Task: estimate the LDA on r2SCAN+rVV10 geometries result for a vacuum-separated ZrO₂ (001) slab containing 6 cation planes and constructed from the non-centrosymmetric orthorhombic structure (space group Pca2_1) (1×2 slab, polar direction c, coverage of 2 OH⁻ (positive face) and 2 H⁺ (negative face) per 53 Å² cell, 1 substitutional Sn per cell on the Zr sublattice in the positive face's first cation plane) (remark: not checked against measurements).
Answer: solution energy (taking up rutile SnO2 and giving off monoclinic ZrO2) -0.143 eV per Sn